formula & symmetry & case & theory & minimum ħω_p over polarizations [eV] & ratio of the second-largest to the largest principal plasma energy & spectral reflectance at 633 nm [%] & −Re(ε)/Im(ε) at a wavelength of 633 nm & lightness in CIE L*a*b* colour space & CIE a* \\
\hline
Pd3Pt2 & I4/mmm & wavelength: 633, thickness: 10 & PBEsol & 6.51 & 1 & 79 & 1.243 & 90 & 0.00 \\